First-principles data

Formula; Symmetry; Case; Theory; Remark; ΔEf [eV]
tetragonal ordered Mg0.5Zn0.5O; P-4m2, #115; neutral magnesium-site vacancy, 64-atom cell, chemical potentials of the pure elements; SevenNet-0 (machine-learned potential); -; 7.34
palladium disulfide; -; neutral sulfur antisite on the palladium site in a sheet, 24-site supercell, μ_S at the S-rich limit; MACE-MPA-0 (machine-learned potential); -; 1.01
trigonal Cd2Hg3ZnTe6; P3m1, #156; neutral mercury-site vacancy (site 3 of 3), 36-atom cell, chemical potentials of the pure elements; MACE-MPA-0 (machine-learned potential); -; 0.76
hexagonal ordered Hf0.5Zr0.5N; P-6m2, #187; neutral hafnium-site vacancy, 36-atom cell, chemical potentials of the pure elements; DFT-PBEsol; -; 4.34
trigonal ZrSSe; P3m1, #156; neutral sulfur-site vacancy (site 1 of 3), 36-atom cell, chemical potentials of the pure elements; r²SCAN+D3(BJ); -; 4.27
rhombohedral In2GaAlO6; R3, #146; neutral indium antisite on the aluminum site, 40-atom cell, chemical potentials of the pure elements; DFT-PBE; -; 4.11
tetragonal strontium pernitride; I4/mmm, #139; neutral nitrogen-site vacancy, 24-site supercell, μ_N at the N-rich limit; PET-MAD-S 1.6 (machine-learned potential); doubtful; 0.88
NaCl-type barium monoselenide; -; neutral interstitial oxygen, 32-site supercell, μ_Ba at the Ba-rich limit; DFT-PBEsol; -; -1.05
tetragonal In2Ga2Al3P7; I-4m2, #119; neutral aluminum antisite on the gallium site, 28-atom cell, chemical potentials of the pure elements; DFT-PBEsol; -; -0.34
monoclinic Cd4Hg2SSe5; Cm, #8; neutral cadmium-site vacancy (site 3 of 4), 36-atom cell, chemical potentials of the pure elements; PET-MAD-S 1.6+D3(BJ) (machine-learned potential); -; 3.26
triclinic Ge7Si5; P1, #1; neutral germanium-site vacancy (site 7 of 7), 24-site supercell, μ_Si at the Si-rich limit; DFT-PBE; -; 2.38
monoclinic AlGa3B2P6; Pm, #6; neutral phosphorus antisite on the gallium site (site 2 of 3), 24-atom cell, chemical potentials of the pure elements; DFT-PBEsol; doubtful: it includes the strain energy of another functional's geometry; 1.88
monoclinic ordered Hf0.75Zr0.25S2; C2/m, #12; neutral hafnium-site vacancy (site 2 of 2), 24-atom cell, chemical potentials of the pure elements; DFT (r2SCAN); doubtful: it includes the strain energy of another functional's geometry; 9.83
rhombohedral In7P2As5; R3m, #160; neutral arsenic-site vacancy (site 2 of 5), 42-atom cell, chemical potentials of the pure elements; DFT (LDA); doubtful: it includes the strain energy of another functional's geometry; 2.76
rhombohedral Cd4S2SeTe; R3m, #160; neutral cadmium-site vacancy (next to 1 S and 3 Se), 32-atom cell, chemical potentials of the pure elements; PET-OMat-S+D3(BJ) (machine-learned potential); -; 2.78
trigonal Ga2AlAs3; P3m1, #156; neutral gallium-site vacancy (site 1 of 2), 24-atom cell, chemical potentials of the pure elements; TPSS; doubtful: it includes the strain energy of another functional's geometry; 3.29
trigonal Co2NiSi6; P-3m1, #164; neutral nickel-site vacancy, 36-atom cell, chemical potentials of the pure elements; PET-OMat-S (machine-learned potential); -; 2.43
tetragonal Ag3Na5O4; I4/mmm, #139; neutral sodium antisite on the silver site (site 1 of 2), 24-atom cell, chemical potentials of the pure elements; PET-OMat-S (machine-learned potential); -; -1.28
rhombohedral Mg4AlSb; R-3m, #166; neutral antimony-site vacancy, 24-atom cell, chemical potentials of the pure elements; DFT-PBEsol; doubtful; 2.34
rhombohedral ordered Sn0.25Si0.25Ge0.5; R3m, #160; neutral germanium-site vacancy (next to 1 Si and 3 Sn), 28-atom cell, chemical potentials of the pure elements; PET-OMAD-S (machine-learned potential); -; 1.09
tetragonal MgTiCo6C2; P4/mmm, #123; neutral titanium antisite on the magnesium site, 40-atom cell, chemical potentials of the pure elements; DFT-PBEsol; -; -0.83
orthorhombic ZrMoS4; Pmma, #51; neutral sulfur-site vacancy (next to 1 Mo and 2 Zr), 24-atom cell, chemical potentials of the pure elements; PBE+D3(BJ); -; 2.40
rhombohedral ordered CdSe0.5Te0.5; R3m, #160; neutral tellurium-site vacancy, 28-atom cell, chemical potentials of the pure elements; PET-OMat-S (machine-learned potential); -; 2.12
wurtzite lithium bromide; P6_3mc, #186; neutral bromine self-interstitial, 36-site supercell, μ_Li at the Li-rich limit; optB88-vdW; doubtful: it includes the strain energy of another functional's geometry; 4.87